DFT results

With r²SCAN+rVV10, we obtain for Bi3Te2Se2 [R-3m] a ΔEf of -0.28 eV/atom. Calculations on γ-GaSe [R3m] with r²SCAN with the gap of HSE06, with independent particles yield a maximum principal index of refraction at λ = 1550 nm of 2.74. Calculations on ZrMoN [P4/nmm] with r²SCAN+DMFT at 600 K with no U on the anions, paramagnetic, from the conductivity under 0.5 eV yield a plasma energy ħω_p from σ1(ω) below 0.5 eV in dynamical mean-field theory of 5.13 eV. With r²SCAN+U, we obtain for ZnNiMnO4 [Imma] a max. atomic moment of 2.64 Bohr magnetons, a magnetic polarization J of 0.16 T and an E(lowest non-FM order) − E(FM) of -34 meV per magnetic atom. In the lab, ZnNiMnO4 (spinel, Fd-3m) shows a saturation moment per atom of 0.124 μB (4.2 K).